AlTiC2 (R-3m); r2SCAN; resistivity from phonons at 300 K (in the basal plane) 12.23 μΩ cm; resistivity from phonons at 300 K (along c) 22.70 μΩ cm; electron-phonon coupling constant λ 0.514; electrons' mean free path at 300 K 6.952 nm